mercury(II) tungstate [C2/c, No. 15] by PET-OMAD-S (machine-learned potential) => energy per atom referenced to the I41/a structure -41.77 meV per atom
scheelite LLF, C2/c before relaxation by SevenNet-0+D3(BJ) (machine-learned potential) => energy per atom referenced to the I41/a structure 0.000 meV per atom